{"compound": "orthorhombic LiMg2ScTe4", "space_group": "No. 42", "method": "PBEsol", "c-axis length [angstrom]": 12.80, "ρ [g cm⁻³]": 3.840, "mean NN distance [angstrom]": 2.767, "average nearest-neighbor distance around Mg (CN = 4) [angstrom]": 2.794}
{"compound": "tetragonal Hf2Ge", "space_group": "No. 140", "system": "Lu_{Hf} defect, 1 in 16", "method": "SOGGA11", "remark": "doubtful: it includes the strain energy of another functional's geometry", "ΔE_sub [eV]": 0.44}
{"compound": "orthorhombic WPt", "space_group": "No. 38", "system": "Co_{Pt} defect (next to 4 Pt and 8 W), 1 in 18", "method": "r2SCAN", "a-axis lattice constant [angstrom]": 4.483, "lattice parameter b [angstrom]": 8.434, "c-axis length [angstrom]": 4.834, "doped-site bond distance d_avg, averaged over the 12 nearest neighbours [angstrom]": 2.753, "atomic volume change ΔΩ/Ω_0 [%]": -0.784}
{"compound": "rhombohedral La3BiO6", "space_group": "No. 148", "system": "Sr_{La} defect, 1 in 12", "method": "PBEsol", "net spin magnetic moment per cell [Bohr magnetons]": 1, "maximum site-projected spin moment [Bohr magnetons]": 0.123}
{"compound": "orthorhombic HfCoSi", "space_group": "No. 62", "method": "r2SCAN", "a-axis lattice constant [angstrom]": 6.364, "lattice parameter b [angstrom]": 3.812, "c-axis length [angstrom]": 7.032}
{"compound": "AgHS", "space_group": "C2/m", "system": "F substituting for S, 1 in 16", "method": "HSE06", "remark": "doubtful: it includes the strain energy of another functional's geometry", "ΔE_sub [eV]": -0.63}
{"compound": "(001) orthorhombic Sc2ZrN3 surface", "space_group": "No. 71", "system": "14.3 Å film", "method": "r2SCAN", "work function Φ [eV]": 2.23}
{"compound": "cubic WFe4Al", "space_group": "No. 216", "method": "PBEsol", "electronic DOS in a window of about ±0.4 eV centered on the Fermi energy [states/eV per atom]": 1.013, "spin polarization P close to the Fermi level [%]": -11.48, "maximum site-projected spin moment [Bohr magnetons]": 1.534}
{"compound": "cubic PtSe2", "space_group": "No. 205", "method": "HISS", "electronic DOS in a window of about ±0.4 eV centered on the Fermi energy [states/eV per atom]": 0.430}
{"compound": "Zr2Nb3Fe", "space_group": "R-3m", "system": "Sn substituting for Nb, 1 in 12", "method": "HSE12s", "electronic DOS in a window of about ±0.4 eV centered on the Fermi energy [states/eV per atom]": 0.625}
{"compound": "hexagonal NbNi2Al", "space_group": "No. 194", "method": "PET-OMat-S (machine-learned potential)", "lowest q = 0 optical phonon frequency ν_opt (minus sign if imaginary) [cm⁻¹]": 112.2}
{"compound": "monoclinic Sb2SSeTe", "space_group": "No. 12", "system": "2D sheet, 1 layer", "method": "HSE06+D3(BJ)", "E_vac − E_CBM [eV]": 4.53}